formula & case & theory & remark & result \\
\hline
amorphous HfO$_2$ surface with an OH density of 6.7 nm⁻² & reaction [C2H3O2]* + Hf(NO3)4 → NO3* + [C2H3O2]Hf(NO3)3* at a full inhibitor layer of acetic acid (bound by AcOH + OH* → C2H3O2* + H2O; 6.7 per nm²), less one molecule per cell,, 1.19 nm² cell, gas at 10 Pa & transition-state theory on rev-vdW-DF2//r²SCAN+rVV10 & not checked against measurements; from a constrained structure, not a true saddle; one patch of a glass that a learned potential made; with estimated vibrations & log10 of the first-order rate constant for reaction of the adsorbed species, in s⁻¹, at 250 °C -5.0 \\
bare TiN(100) & bis(ethylcyclopentadienyl)manganese adsorbed, 1.16 nm² cell & r²SCAN+rVV10 & crowded by its periodic images; the adsorbed molecule has a nearly broken bond & change in the cell's dipole moment on adsorption (positive if its positive end points outward) -0.22 e Å; adsorption-induced change in work function, ΔW 0.32 eV; zero-point vibrational energy correction to E$_{ads}$ 0.00 eV; entropy change on adsorption (harmonic approximation, 250 °C, 1 bar) -234 J/(mol K) \\